Within r2SCAN+rVV10, the (310) surface of Cs4O (I41/amd) (remark: perhaps lowered by a distortion) is found to have an E_surf of 0.1 J m⁻².
The (11-21) surface of LaAg2Zn3 (No. 191) was studied in DFT-r2SCAN, where its WF equals 3.5 eV.
Within r2SCAN+rVV10, the (310) surface of Ta4Nb4Ru (No. 139) is found to have an E_surf of 3.1 J m⁻².
Within r2SCAN+rVV10, Pd5Au2Sn (No. 139) is found to have a cell volume per atom of 16 Å^3/atom.
Within DFT-r2SCAN, Fe5Pt (Cmmm) is found to have a compression modulus of 195 GPa.
Within DFT-r2SCAN, L10 NiPt (No. 123) is found to have a shear modulus of 100 GPa and a Young's modulus (Y) of 263 GPa.
Within an index that was given by hand, K4ZnBi2 (No. 166) (gap: HSE06, wavelength: 193, period: 100, width: 30, height: 150) (remark: with an index that was given by hand) is found to have a wire-grid PER at 193 nm of -1.5 dB, a wire grid polarizer transmission (193 nm) of 12 %, an index of refraction of the film at 193 nm of 0.56 and a film extinction coefficient at 193 nm of 1.25.
Sc2Cu5Al5 (No. 47) was studied in DFT-r2SCAN, where its mass density equals 4.96 g/cm3, its E_hull (compound itself excluded from the hull) equals 24 meV per atom, its cohesive energy per atom equals 4.19 eV/atom and its total density of states (TDOS) at EF equals 0.31 per eV per atom.
Within DFT-r2SCAN, the (210) surface of Zn4Se3S (No. 215) is found to have an E_surf of 0.8 J m⁻².
Within r2SCAN+U, orthorhombic SrCuO2 is found to have a r2SCAN+U BTE phonon MFP at 50% thermal conductivity accumulation at 300 K of 30.8 nm and a 4-phonon to total scattering rate ratio τ_4ph⁻¹/τ_tot⁻¹ for heat-carrying modes (phonon BTE, r2SCAN+U, 300 K) of 5.2 %.
The (01-15) surface of Ta2Be3Zn (No. 166) was studied in r2SCAN+rVV10, where its WF equals 4.4 eV.
Within Boltzmann equation in the hybrid HSE06, with In's mass set to 127.6, La3InTe2 (No. 71) (temperature: 300, mass of: In, mass: 127.6) is found to have a mean frequency-normalised phonon broadening at 300 K from HSE06 Boltzmann transport with one element's atomic mass artificially changed of 0.57 %, a wave-like tunneling fraction of κL at 300 K from the HSE06 Boltzmann transport equation with one element's atomic mass altered of 1.39 %, a proportion of heat-carrying phonon scattering due to 4-phonon interactions at 300 K (Peierls-Boltzmann equation, HSE06 hybrid functional, one element assigned a different mass) of 11.1 % and a κL-weighted median phonon MFP at 300 K (HSE06 BTE, one element's atomic mass modified) of 42.0 nm.